First-principles data

(101) face of α-cristobalite (SiO2) bearing 4.9 single silanols (≡Si–OH) per square nanometre, reaction O-Sn(NMe2)2(OH)* + H2O → O-Sn(NMe2)(OH)2* + HNMe2 (co-reactant's ligand exchange; following O-H* + Sn(NMe2)4 → O-Sn(NMe2)3* + HNMe2 and then O-Sn(NMe2)3* + H2O → O-Sn(NMe2)2(OH)* + HNMe2; the grafted Sn is bonded to one O of the surface), cell area 1.63 nm² / HSE06-D3(BJ)//r2SCAN+rVV10 (remark: r2SCAN+rVV10 missed its lab check on barriers) / energy barrier relative to the adsorbed reactants 0.44 eV / transition-state energy relative to the separated reactants -0.35 eV / transition-state energy relative to the adsorbed products 0.95 eV / overall energy barrier including desorption (largest rise from any state to a subsequent one) 1.13 eV
rutile germanium dioxide, substitutional Ba impurity at the Ge site (BaGe) / HSE06 hybrid DFT / emission FWHM at 300 K for hole capture in charge state -2 0.60 eV
bare InP(110) surface, etch step *InCl + HCl(g) → *InCl-Cl + H (on 1 P), where Cl is shared with In (HCl splitting its H-Cl bond; once the site has reacted with 1 HCl), 1.47 nm² supercell / rev-vdW-DF2//r2SCAN+rVV10 (remark: not checked against measurements; a higher saddle may lie on the way; the saddle covers only a later part of the step) / reaction barrier with respect to the path's starting point 0.69 eV / transition-state energy relative to the separated reactants -0.65 eV
zinc blende Si0.5Ge0.5, substitutional Cd impurity at the Si site (CdSi), an ordered alloy, charge 0, spin 1, about C3v symmetry, nucleus: Si with 4 Ge at 2.38 to 2.41 Å, 2.38 Å from the atom with the most spin, mean of 6 alike / DD-PBE0 on HSE06 geometries (remark: the ground state is unsure; probably depends on the cell's size) / Voronoi spin population of the atom 0.034 electrons
perovskite BaZrO3 supercell of 8 formula units with 1 Zr replaced by Ga and another 1 by Nb, lowest-energy configuration found, zero stress, SG C2/m, pseudocubic a ≤ b ≤ c, single-domain, 0 K, strain held fixed / DFT (PBEsol) (remark: the same calculation in r2SCAN+rVV10 missed its lab check) / smallest eigenvalue of the static dielectric tensor 58.1 / second-largest principal static dielectric constant 63.2 / static relative permittivity ε_r (maximum principal value) 117
subsurface interstitial F under the Ni/Si-terminated NiSi(010) surface, axes b < a < c, the most weakly bound atom of an adsorbed layer of 10.4 F atoms/nm² (6 per cell), with the others left on the surface, most stable site 2.15 to 4.3 Å deep / rev-vdW-DF2 (remark: a whole plane shifted sideways, so it may depend on the slab's size; metastable, as a structure with a displaced host atom lies lower) / maximum host displacement Δr_max due to all F atoms in the cell 0.75 Å / energy needed to deform the host lattice to accommodate all F atoms in the cell 3.44 eV
monoclinic HfO2 (space group P21/c), Ba on Hf's site, charge -1, spin 1/2, about C1 symmetry, nucleus: Hf with 7 O at 1.98 to 2.33 Å, 2.28 Å from the atom with the most spin / DD-PBE0 on HSE06 geometries (remark: this charge is never the stable one; the isotropic part lacks core polarization) / isotropic hyperfine coupling constant of ¹⁷⁷Hf -19.4 MHz / dipolar ¹⁷⁷Hf hyperfine coupling constant T (A∥ = a_iso + 2T) -0.61 MHz
amorphous In-Ga-Zn oxide (In:Ga:Zn = 2:3:1), O atom (bonded to 3 In; 3.31 Å from the defect) at an O vacancy holding one H (charge -1; as H on metal; the missing O was bonded to 2 In and 2 Ga; nearest metals Ga at 1.8 Å, In at 2.4 Å, Ga at 2.5 Å, In at 3.1 Å and In at 3.3 Å) / HSE06 on r2SCAN geometries (remark: such values missed their lab check; a learned potential made the glass; it may ionize in a larger cell; metals trap two of the electrons, and in HSE06 such forms are almost never as stable as charge +1) / nuclear quadrupole coupling constant C_Q of ¹⁷O 6.21 MHz
amorphous Ga-Zn-O with Ga:Zn = 2:1, O atom (bonded to 2 Ga and 1 Zn at 1.83 to 2.13 Å), no defects, quench #3 / r2SCAN with semicore states (remark: such values missed their lab check; a learned potential made the glass; the sign means little, as η is near 1) / nuclear quadrupole coupling constant C_Q of ¹⁷O -4.80 MHz
amorphous Ga-Zn-O with Ga:Zn = 1:1, O atom (bonded to 2 Ga and 2 Zn; 2.90 Å from the defect) at an O vacancy holding one H (charge -1; as H on metal; the missing O was bonded to 1 Ga and 2 Zn; nearest metals Zn at 1.5 Å, Zn at 2.1 Å, Ga at 2.7 Å, Ga at 2.9 Å and Ga at 3.4 Å) / HSE06 on r2SCAN geometries (remark: such values missed their lab check; a learned potential made the glass; metals trap two of the electrons) / nuclear quadrupole coupling constant C_Q of ¹⁷O 3.56 MHz
sinoite (disilicon dinitride oxide), substitutional F impurity at the O site complexed with a substitutional P impurity at the Si site (FO–PSi), charge +1, spin 1/2, about C1 symmetry, nucleus: P with 3 N at 1.64 to 1.65 Å, part of the defect and with the most spin / DD-PBE0 on HSE06 geometries (remark: the isotropic part lacks core polarization) / isotropic ³¹P hyperfine coupling constant 1845 MHz / ³¹P anisotropic hyperfine coupling constant b (A∥ = a + 2b) 184 MHz
α-Al2O3(0001) bearing 15.3 bridging OH per nm² (hydroxylated), reaction O-H* + InCp → O-In* + CpH (first ligand exchange), cell area 1.37 nm² / transition-state theory on HSE06-D3(BJ)//r2SCAN+rVV10 (remark: r2SCAN+rVV10 missed its lab check on barriers) / log10(r/s⁻¹) per free site from the gas at 1 Torr and 100 °C -6.2 / log10(r/s⁻¹) per free site from the gas at 1 Torr and 200 °C -4.5 / log10(r/s⁻¹) per free site from the gas at 1 Torr and 300 °C -3.4 / log10(r/s⁻¹) per free site from the gas at 1 Torr and 400 °C -2.6 / log10(k/s⁻¹) from the adsorbed state at 100 °C -3.5 / log10(k/s⁻¹) from the adsorbed state at 200 °C -0.1
amorphous In-Ga-O with In:Ga = 1:1, Ga atom (bonded to 4 O; 3.66 Å from the defect) at an O vacancy (charge 0; the missing O was bonded to 2 In and 2 Ga; nearest metals In at 2.0 Å, Ga at 2.0 Å, Ga at 2.4 Å, In at 2.9 Å and In at 3.4 Å) / LAK on r2SCAN geometries (remark: such values missed their lab check; a learned potential made the glass) / ⁷¹Ga quadrupolar coupling constant C_Q -20.2 MHz
β-Si3N4(0001) with 6.0 NH2 and 6.0 NH per nm², etch step (*N)SiF3 + COF2(g) → *N(COF) + SiF4(g) (COF2 breaking the last Si-N back bond; once the site has reacted with 2 HF; the site also has a dative bond), 1.50 nm² cell / rev-vdW-DF2//r2SCAN+rVV10 (remark: r2SCAN+rVV10 missed its lab check on barriers; a higher saddle may lie on the way; a lower path may exist; other bonds change too; the by-product is still bonded; the reference surface relaxed to a lower form; the saddle covers only a later part of the step; the saddle covers only part of the step) / transition-state energy relative to the adsorbed products 2.96 eV
amorphous In-Ga oxide (In:Ga = 2:1), In atom (bonded to 7 O; 3.68 Å from the defect) at an O vacancy holding two H (charge 0; as two H on metals; the missing O was bonded to 1 In and 2 Ga; nearest metals Ga at 1.9 Å, Ga at 2.0 Å, In at 2.5 Å, In at 3.1 Å and In at 3.3 Å) / r2SCAN meta-GGA (remark: such values missed their lab check, which had only other elements; a learned potential made the glass) / quadrupole coupling constant C_Q of ¹¹⁵In 165 MHz / quadrupole asymmetry parameter η 0.76
cubic diamond (carbon), Zr on a lattice site (ZrC), charge -1, spin 1/2, about D2d symmetry, nucleus: C with 4 C at 1.51 to 1.54 Å, 5.07 Å from the atom with the most spin, mean of 8 alike / r2SCAN on HSE06 geometries / Voronoi spin population of the atom 0.002 electrons
elementary step SiBrCH3* → SiCH3* + Br* on the Si-terminated ZrSi2(021) surface, axes c < a < b / r2SCAN+rVV10//rev-vdW-DF2 (remark: the same calculation in rev-vdW-DF2 missed its lab check) / forward barrier E_a,fwd, referenced to the adsorbed reactant 0.28 eV
reaction WOCl4* + Si* → WOCl3* + SiCl* on Si-terminated tetragonal WSi2(112) precovered with 12.1 O per nm², supercell area of 1.24 nm² / RPBE//rev-vdW-DF2 (remark: the surface itself rearranges; the layer rearranges into a higher form than its reference, and a lower one may exist; an adsorbed state may be short-lived; the barrier may be far too high, as the path may not begin at the reactant's lowest pose; may include a further rebuilding of the surface; a lower path may have been missed) / reverse activation energy relative to the separately adsorbed products 3.99 eV
near-interface Si dangling bond backed by three C, Al2O3 on 4H-SiC(0001), 0.8 Å into the 4H-SiC from interface 1, the Si face, (0001), of 4H-SiC against Al2O3, total charge 0, reaction: Si-H → H in one of that atom's back bonds / r2SCAN meta-GGA (remark: one path at one site in one model; the same calculation in HSE06 missed its lab check) / E_a (forward) 3.32 eV / activation energy for the reverse reaction, E_a,r 0.14 eV / ΔE = E_final − E_initial 3.17 eV
Si2H6* → SiH3SiH2* + H* on I-precovered, Si-terminated Mo3Si(110) (5.9 I/nm²), supercell area of 1.35 nm² / optB88-vdW//rev-vdW-DF2 (remark: the same calculation in rev-vdW-DF2 missed its lab check on clean surfaces' barriers; getting through the layer probably has a higher barrier) / reverse activation energy relative to the separately adsorbed products 0.28 eV / E_a,app (from the gas-phase reactant) 0.32 eV
C-type yttrium oxide, substitutional Ca impurity at the Y site complexed with a substitutional Zr impurity at the Y site (CaY–ZrY), charge +1, spin 1/2, on the Y site with 6 O at a mean 2.28 Å and the Y site with 6 O at a mean 2.28 Å, about C1 symmetry, nucleus: O with 4 Y at 2.26 to 2.35 Å, 2.83 Å from the atom with the most spin / r2SCAN on HSE06 geometries (remark: in a test radical the isotropic part was over 25% off the all-electron value) / isotropic hyperfine parameter a for ¹⁷O -12.5 MHz / axial component of the ¹⁷O hyperfine tensor, (A∥ − A_iso)/2 -14.7 MHz
aqueous cleavage of the Ge-O bond of Ge(GeH3)3-OH (a cluster model of germanium) by HF2⁻, associative pathway, 3 additional explicit waters, etchant concentration 1 mol/L / ωB97M-V/C-PCM//B3LYP-D4 (remark: this method missed its lab check) / free energy of intermediate 1 (adduct) at 25 °C with respect to the separated reactants 37.7 kJ/mol / relative Gibbs energy of the adduct INT2 (25 °C, separated reactants as zero) 25.3 kJ/mol
CH3CH(CH3)OH* → CH3CH(CH2)OH* + H*, Ir(111), 2.5 Me-amd nm⁻² precoverage, 1.61 nm² cell, Me-amd: N,N'-dimethylacetamidinate / rev-vdW-DF2 (remark: this method missed its lab check on clean surfaces' barriers; it binds differently on the clean surface; the clean surface's cell may differ in width) / ΔΔE_TS (covered − clean, each vs. gas phase) 0.46 eV
pristine β-Ga2O3(010), reaction GaCl3* + CO(g) → GaCl3(CO)* at a top Ga atom (originally bonded to 3 O), 1.37 nm² supercell / HSE06-D3(BJ)//r2SCAN+rVV10 (remark: not checked against measurements; a state may be metastable; the surface is metastable, as it has a lower form) / ΔE_rxn for the ligand-uptake step 0.21 eV